4H-SiC, sulfur dopant on a carbon site next to a vanadium dopant on a silicon site, 4H polytype, charge +2, spin 1/2, on the quasi-cubic site of C and the quasi-cubic site of Si, about Cs symmetry, nucleus: S with 3 Si at 2.19 to 2.20 Å and 1 V at 2.38 Å, part of the defect, 2.38 Å from the atom with the most spin | PBEsol on HSE06 geometries (remark: the isotropic part lacks core polarization) | isotropic component of the sulfur-33 hyperfine interaction -8.03 MHz | uniaxial hyperfine constant (A∥ − a)/2 of sulfur-33 -0.47 MHz
low quartz (SiO2), fluorine-sulfur pair (F_{O}–S_{O}), charge 0, spin 1/2, about C1 symmetry, nucleus: S with 2 Si at 2.07 to 2.11 Å, part of the defect, 2.11 Å from the atom with the most spin | HSE06 (remark: this charge is never the stable one; the isotropic part lacks core polarization) | isotropic component of the sulfur-33 hyperfine interaction 10.5 MHz | uniaxial hyperfine constant (A∥ − a)/2 of sulfur-33 15.9 MHz
hexagonal GaN, iron-sulfur pair (Fe_{Ga}–S_{N}), charge 0, spin 2, about Cs symmetry, nucleus: S with 3 Ga at 2.23 to 2.24 Å and 1 Fe at 2.29 Å, part of the defect, 2.29 Å from the atom with the most spin | DD-PBE0 on HSE06 geometries (remark: the isotropic part lacks core polarization) | isotropic component of the sulfur-33 hyperfine interaction 12.0 MHz | uniaxial hyperfine constant (A∥ − a)/2 of sulfur-33 1.12 MHz